Calculated properties

We ran r2SCAN on a neutral Si vacancy (V_Si) in Cu2 Sc1 Si2 [#139] (25-atom cell, μi = μi(pure element)) and found that its energy of formation is 1.95 eV. We ran r2SCAN on a neutral Cs vacancy (next to 4 As and 8 Cs) in Cs3As [P63cm] (24-atom cell, Cs-rich) and found that its energy of formation is 0.80 eV. When a neutral H interstitial (Hᵢ) in P1 Pd2 [#157] (27-atom supercell, P-rich conditions) is calculated with PBEsol, the energy of formation is 0.70 eV. We ran r2SCAN on a neutral La vacancy (V_La) (next to 3 Pt and 4 Zn) in La4 Pt3 Zn1 [#25] (32-atom cell, μi = μi(pure element)) and found that its energy of formation is 2.56 eV. When neutral antisite Sr on the La sublattice (Sr_La) (site 2 of 3) in In6 La5 Sr1 [#71] (24-atom cell, μi = μi(pure element)) is calculated with PBEsol, the energy of formation is 0.26 eV. We ran HSE06 on a neutral O vacancy (site 1 of 3) in SrGd2Al2O7 [I4/mmm] (48-atom cell, from the pure elements) (remark: doubtful: it includes the strain energy of another functional's geometry) and found that its energy of formation is 7.47 eV. When a neutral Ga vacancy (site 3 of 3) in Ga5N2As3 [C2] (30-atom cell, from the pure elements) is calculated with r²SCAN+D3(BJ) (remark: doubtful: it includes the strain energy of another functional's geometry), the energy of formation is 3.76 eV. When a neutral Nb vacancy (V_Nb) (site 1 of 2) in ordered Ta₀.₆₂₅Nb₀.₃₇₅C [#123] (32-atom cell, μi = μi(pure element)) is calculated with PET-OMat-S (machine-learned potential), the energy of formation is 3.64 eV. We ran r2SCAN on neutral antisite Pd on the Co sublattice (Pd_Co) in Co1 Ni5 Pd1 [#107] (35-atom cell, μi = μi(pure element)) and found that its energy of formation is 0.07 eV. When neutral antisite Ta on the Al sublattice (Ta_Al) in Al1 Cu2 Ta1 [#99] (32-atom cell, μi = μi(pure element)) is calculated with PET-MAD-S 1.6 (machine-learned potential), the energy of formation is 1.02 eV. When a neutral Sr vacancy (site 1 of 4) in Sr4Ti4O11 [Pmm2] (38-atom cell, from the pure elements) is calculated with r2SCAN (remark: doubtful: it includes the strain energy of another functional's geometry), the energy of formation is 3.36 eV. We ran PBEsol on neutral antisite Co on the Ga sublattice (Co_Ga) (12-fold site) in Co2 Ga4 Zr3 [#174] (27-atom cell, μi = μi(pure element)) and found that its energy of formation is 1.33 eV. We ran r2SCAN on a neutral H interstitial (Hᵢ) in ordered Cd₀.₄Zn₀.₆S₀.₂Te₀.₈ [#8] (40-atom cell, μi = μi(pure element)) and found that its energy of formation is 1.08 eV. When a neutral Pt-on-Zn antisite in LaPt2Zn4 [P42/mnm] (28-atom cell, from the pure elements) is calculated with r2SCAN, the energy of formation is -0.52 eV. We ran mBEEF on a neutral Ge vacancy (next to 4 Ge, 2 Ta and 2 Ti) in TiTaCu2Ge4 [P4mm] (32-atom cell, from the pure elements) (remark: doubtful: it includes the strain energy of another functional's geometry) and found that its energy of formation is 1.32 eV. When a neutral Sb vacancy (8-fold site) in Hf2SnSb3 [P-4m2] (24-atom cell, from the pure elements) is calculated with BLYP (remark: doubtful: it includes the strain energy of another functional's geometry), the energy of formation is -0.89 eV. When a neutral La vacancy (V_La) (14-fold site) in La3 Pd1 [#63] (24-atom supercell, Pd-rich conditions) is calculated with optB88-vdW (remark: doubtful: it includes the strain energy of another functional's geometry), the energy of formation is 1.22 eV. When a neutral Pd vacancy (V_Pd) in Pd1 Te2 [#62] (24-atom supercell, Te-rich conditions) is calculated with SG4 (remark: doubtful: it includes the strain energy of another functional's geometry), the energy of formation is 0.77 eV. When a neutral Cd vacancy (V_Cd) (site 2 of 3) in ordered Cd₀.₃₇₅Hg₀.₅Zn₀.₁₂₅Te [#6] (32-atom cell, μi = μi(pure element)) is calculated with PET-OMAD-S (machine-learned potential), the energy of formation is 2.03 eV. When a neutral Se vacancy (site 3 of 5) in Ga6TeSe5 [P3m1] (36-atom cell, from the pure elements) is calculated with r²SCAN+D3(BJ), the energy of formation is 3.46 eV. We ran PET-OMat-S (machine-learned potential) on a neutral Sb vacancy in NiSb2 [Pa-3] (24-atom cell, Ni-rich) and found that its energy of formation is 1.55 eV. We ran r2SCAN on a neutral Zr vacancy (14-fold site) in Zr6MnIn2 [P-62m] (27-atom cell, from the pure elements) and found that its energy of formation is 3.00 eV. When a neutral O interstitial (Oᵢ) in Au2 Pt1 [#164] (27-atom supercell, Pt-rich conditions) is calculated with PBEsol, the energy of formation is 1.44 eV. We ran PBEsol on neutral antisite Al on the Rh sublattice (Al_Rh) in Al3 Hf3 Pd1 Rh2 [#157] (27-atom cell, μi = μi(pure element)) and found that its energy of formation is 1.45 eV. We ran r2SCAN on neutral interstitial Sr (Srᵢ) in Ca3 Sr1 Zn1 [#8] (30-atom cell, μi = μi(pure element)) and found that its energy of formation is 1.01 eV. When a neutral Pt vacancy (V_Pt) (14-fold site) in Al4 Ni1 Pt3 [#123] (32-atom cell, μi = μi(pure element)) is calculated with AM05 (remark: doubtful: it includes the strain energy of another functional's geometry), the energy of formation is 1.40 eV. We ran r2SCAN on a neutral Ga vacancy (V_Ga) (3-fold site) in Ga6 Y1 [#125] (28-atom supercell, Ga-rich conditions) and found that its energy of formation is 0.81 eV. When a neutral Ga vacancy (V_Ga) in Ga2 O8 Sb1 Ta1 [#65] (24-atom cell, μi = μi(pure element)) is calculated with LDA (remark: doubtful: it includes the strain energy of another functional's geometry), the energy of formation is 11.12 eV. When neutral antisite Au on the Pd sublattice (Au_Pd) (site 2 of 2) in Au1 Pd3 [#139] (32-atom supercell, Au-rich conditions) is calculated with PBEsol, the energy of formation is -0.18 eV. We ran r2SCAN on a neutral Ba vacancy (9-fold site) in Ba5Al5P [P-6m2] (44-atom cell, from the pure elements) and found that its energy of formation is 0.61 eV. When a neutral Nb vacancy (V_Nb) in Ga1 Nb1 Zn2 [#123] (32-atom cell, μi = μi(pure element)) is calculated with PET-MAD-S 1.6 (machine-learned potential), the energy of formation is 1.46 eV. We ran r2SCAN on a neutral Y vacancy (12-fold site) in Y2Pt5Si2 [P4/mmm] (36-atom cell, from the pure elements) and found that its energy of formation is 4.91 eV.